Li2MgCdBiSb (Pmm2, No. 25) by AM05 (remark: doubtful: the gap is so narrow that the bands may be inverted) → mean electron effective mass 0.03 m_e
Cs5HF4 (C2/m) by DFT (PBEsol) (remark: doubtful) → mean electron effective mass 0.67 m_e
NaLi2P (R3m) by HSE06 hybrid DFT → mean electron effective mass 0.22 m_e
In3Al3P5Sb (Cm, No. 8) by HISS → mean electron effective mass 0.21 m_e
YInS2 (R-3m, No. 166) by HSE06 hybrid DFT → mean electron effective mass 0.91 m_e
strontium metavanadate (C2/m, No. 12) by DFT (PBEsol) (remark: doubtful) → mean electron effective mass 5.32 m_e
CsKCu2Cd2S4 (Cmm2) by r2SCAN meta-GGA → mean electron effective mass 0.41 m_e
ZnThN2 (Pmmn, No. 59) by rVV10+SOC → mean electron effective mass 0.22 m_e
PbTl2Se2O8 (R-3m, No. 166) by r2SCAN meta-GGA → mean electron effective mass 0.65 m_e
KMgAgTe2 (I-4m2, No. 119) by r2SCAN meta-GGA → mean electron effective mass 0.19 m_e
Cd3HgS3Te (R3m, No. 160) by TASK → mean electron effective mass 0.15 m_e
Ge3Si (P-4m2, No. 115), at 6 GPa by DFT (PBEsol) (remark: doubtful) → mean electron effective mass 0.38 m_e
CdCu2SiSe4 (I-42m, No. 121) by HSE06 hybrid DFT → mean electron effective mass 0.14 m_e
AlB2P2Sb (P3m1, No. 156) by DFT (PBEsol) (remark: doubtful: the gap is so narrow that the bands may be inverted) → mean electron effective mass 0.36 m_e
Ga2Ge2O7 (C2/m) by r2SCAN meta-GGA → mean electron effective mass 0.28 m_e
AgTlGeF6 (P312) by r2SCAN meta-GGA → mean electron effective mass 0.62 m_e
RbCdInBr6 (P312) by r²SCAN+D3(BJ)-ATM → mean electron effective mass 0.58 m_e
lutetium titanate (C2/m, No. 12) by AM05 (remark: doubtful) → mean electron effective mass 2.29 m_e
Ga4Te3Se (Pm, No. 6) by r²SCAN+D3(BJ) (remark: doubtful) → mean electron effective mass 0.28 m_e
Cd2Zn3Se4Te (Imm2, No. 44) by vdW-DF-C09 → mean electron effective mass 0.07 m_e
KAlS2 (C2/c, No. 15) by DFT-LDA → mean electron effective mass 0.32 m_e
Cs5AuBr4 (I4/mmm, No. 139) by TASK → mean electron effective mass 0.56 m_e
RbMgAuS2 (Cmme, No. 67) by r2SCAN meta-GGA (remark: doubtful) → mean electron effective mass 0.44 m_e
BeZnS2 (P-4m2) by DFT (PBEsol) → mean electron effective mass 0.41 m_e